At the r2SCAN+rVV10 level, LiSTl [P4/nmm, tetragonal] shows a largest acousto-optic figure of merit for longitudinal sound of 149.24 10⁻¹⁵ s³/kg, a largest Brillouin figure n⁷p²/ρv of 1781 10⁻⁹ m² s/kg, a change of the mean refractive index with pressure of 46.26 10⁻³ per GPa and a largest stress-optic coefficient of 109.18 per TPa.
According to r2SCAN+rVV10, Ga2SiTe [I-42d, tetragonal] has a largest acousto-optic figure of merit for longitudinal sound of 39.40 10⁻¹⁵ s³/kg, a largest Brillouin figure n⁷p²/ρv of 184 10⁻⁹ m² s/kg, a change of the mean refractive index with pressure of -15.98 10⁻³ per GPa and a largest stress-optic coefficient of 33.61 per TPa.
According to r2SCAN+rVV10, CdZn4Se5 [I-4m2] has a largest acousto-optic figure of merit for longitudinal sound of 7.12 10⁻¹⁵ s³/kg, a largest Brillouin figure n⁷p²/ρv of 29.7 10⁻⁹ m² s/kg, a change of the mean refractive index with pressure of -3.45 10⁻³ per GPa and a largest stress-optic coefficient of 24.4 per TPa.
At the r2SCAN+rVV10 level, 4H-SZn shows a largest acousto-optic figure of merit for longitudinal sound of 1.60 10⁻¹⁵ s³/kg, a largest Brillouin figure n⁷p²/ρv of 69.2 10⁻⁹ m² s/kg, a change of the mean refractive index with pressure of 0.81 10⁻³ per GPa and a largest stress-optic coefficient of 13.8 per TPa.
According to r2SCAN+rVV10, Ba2O8Si3 [P21/c, monoclinic] has a largest acousto-optic figure of merit for longitudinal sound of 2.05 10⁻¹⁵ s³/kg, a largest Brillouin figure n⁷p²/ρv of 87.2 10⁻⁹ m² s/kg, a change of the mean refractive index with pressure of 5.48 10⁻³ per GPa and a largest stress-optic coefficient of 5.87 per TPa.
According to r2SCAN+rVV10, LaNb7O12 [P21/c, monoclinic] has a largest acousto-optic figure of merit for longitudinal sound of 18.10 10⁻¹⁵ s³/kg, a largest Brillouin figure n⁷p²/ρv of 630.9 10⁻⁹ m² s/kg, a change of the mean refractive index with pressure of 5.13 10⁻³ per GPa and a largest stress-optic coefficient of 11.94 per TPa.
According to DFT (r2SCAN), GeHfO4 [I41/a, tetragonal] has a largest acousto-optic figure of merit for longitudinal sound of 1.18 10⁻¹⁵ s³/kg, a largest Brillouin figure n⁷p²/ρv of 26.9 10⁻⁹ m² s/kg, a change of the mean refractive index with pressure of -0.89 10⁻³ per GPa and a largest stress-optic coefficient of 4.49 per TPa.
At the r2SCAN+rVV10 level, Nd2O2(CO3) [Cmcm] shows a largest acousto-optic figure of merit for longitudinal sound of 0.83 10⁻¹⁵ s³/kg, a largest Brillouin figure n⁷p²/ρv of 49.6 10⁻⁹ m² s/kg, a change of the mean refractive index with pressure of 2.04 10⁻³ per GPa and a largest stress-optic coefficient of 2.80 per TPa.
According to r2SCAN+rVV10, Bi2Sn3Te6 [R-3m, rhombohedral] has a largest acousto-optic figure of merit for longitudinal sound of 17786.3 10⁻¹⁵ s³/kg, a largest Brillouin figure n⁷p²/ρv of 265495 10⁻⁹ m² s/kg, a change of the mean refractive index with pressure of 344.84 10⁻³ per GPa and a largest stress-optic coefficient of 314.72 per TPa.
At the r2SCAN+rVV10 level, Ga4GeSb2Te [I-42m] shows a largest acousto-optic figure of merit for longitudinal sound of 123.20 10⁻¹⁵ s³/kg, a largest Brillouin figure n⁷p²/ρv of 5152.2 10⁻⁹ m² s/kg, a change of the mean refractive index with pressure of -50.73 10⁻³ per GPa and a largest stress-optic coefficient of 20.2 per TPa.
At the r2SCAN+rVV10 level, Mg2In2S5 [P-3m1] shows a largest acousto-optic figure of merit for longitudinal sound of 156.00 10⁻¹⁵ s³/kg, a largest Brillouin figure n⁷p²/ρv of 1625.7 10⁻⁹ m² s/kg, a change of the mean refractive index with pressure of 24.07 10⁻³ per GPa and a largest stress-optic coefficient of 42.62 per TPa.